Simulation summary

- Sc2GaB2 (#65): r²SCAN absorption cross section per unit volume of a small sphere in water from 400 to 700 nm 13 μm²/μm³, absorption cross section per unit volume of a small sphere in water from 700 to 1350 nm 8.2 μm²/μm³